Crystal; Case; Theory; Remark; C_Q(⁶⁷Zn) [MHz]
low-density amorphous InGaZnO₄ (5.53 g/cm³); "Zn atom (bonded to 4 O; 3.69 Å from the defect) at an O vacancy holding two H (charge 0; as two H on metals; the missing O was bonded to 4 In; nearest metals In at 2.1 Å, In at 2.3 Å, In at 2.3 Å, In at 2.5 Å and Zn at 3.5 Å)"; LAK on r2SCAN geometries; "such values missed their lab check; a learned potential made the glass; the structure isn't a minimum in HSE06"; -24.6